Calculated properties

Crystal  Space group  Case  Method  Near-Fermi-level density of states (DOS, window half-width ≈ 0.4 eV) [states/eV per atom]
Ag2CuAl9  P4/mmm, no. 123  Zn substituting for Al (site 2 of 4), 1 of 36 replaced  DFT-PBEsol  0.365
γ-TiCu  P4/nmm  neutral Cu vacancy, 32-atom cell  DFT (LDA)  0.664
HfZrCSe  R3m, no. 160  P substituting for Se, doped with 14.3% phosphorus and biaxially strained by -2.4% in the (0001) plane  DFT-PBEsol  0.287
CsAgF3  I4/mcm  Rb substituting for Cs, 1 in 6  BLYP  0.255